Simulation summary

We ran HSE06 hybrid DFT on the Sb–vacancy pair (E center) (VSi–SbSi) in diamond cubic Si (charge -2, spin 1/2, about D3d symmetry, nucleus: Si with 3 Si at 2.34 to 2.39 Å and 1 Sb at 2.82 Å, with the most spin, mean of 6 alike) (remark: probably depends on the cell's size; sensitive to the k-mesh) and found that its net spin on the atom (in its Voronoi cell) is 0.075 electrons, its net s spin on the atom (in its PAW sphere) is 0.006 electrons, its net p spin on the atom (in its PAW sphere) is 0.021 electrons and its net d spin on the atom (in its PAW sphere) is 0.001 electrons.